First-principles data

Compound	System	Theory	Remark	ETS − EIS without zero-point energy [eV]
outward diffusion of O at the Al-terminated Al3Ti(110) surface	the most weakly bound atom of an adsorbed layer of 5.7 O atoms/nm² (4 per cell), with the others left on the surface, from its most stable site up to 2.15 Å deep to that on the surface	BEEF-vdW on rescaled rev-vdW-DF2 geometries	not checked against measurements; a lower minimum on the inner side makes the barrier from there higher; the highest saddle may be that of a move along the surface; the saddle leads to a state with another adatom moved; not the effective barrier, as the route passes a lower minimum that would trap the atom	0.26